crystal, symmetry, functional, bulk modulus [GPa]
niobium titanium germanide NbTi3Ge2, I4mm, GGA-PBEsol, 152
ordered NaSn0.5Ge0.5I3, R3, HISS, 7
barium scandium oxide Ba3Sc4O9, R-3, MACE-MPA-0 (machine-learned potential), 120
scandium aluminum silicide Sc3AlSi2, Immm, SevenNet-0 (machine-learned potential), 88
intermetallic Ti4Zn3, P6/mmm, GGA-PBEsol, 124
SrCaYAgSe4, P2/m, SevenNet-l3i5 (machine-learned potential), 51
Ba2Cd3Ge, R-3m, GGA-PBEsol, 42
RuNiMgGa, F-43m, HISS, 168
SrCdAsI, R-3m, rVV10, 26
EuSnSeTe, R-3m, GGA-PBEsol, 46
potassium lutetium aluminum oxide K2LuAlO4, P2/m, GGA-PBEsol, 107
indium gallium aluminum phosphide In3Ga2Al2P7, I-4m2, PET-MAD-S 1.6+D3(BJ) (machine-learned potential), 75